First-principles data

At the r²SCAN+D3(BJ) level, a sheet of 4H-CdI2 [P63mc] (3 layers) shows a mean NN distance of 3.002 angstrom, an out-of-plane distance between the outermost atoms of 17.34 angstrom and a mean interlayer distance of 6.943 angstrom.
According to DFT-PBEsol, Cd substituting for Ag in Zr2AgCuSi4 [P-4m2] (1 in 4) has a lattice parameter a of 3.720 angstrom, a c of 9.190 angstrom, an average bond length at the dopant site (8 nearest neighbors) of 2.627 angstrom and a relative variation of the volume per atom of 0.458 %.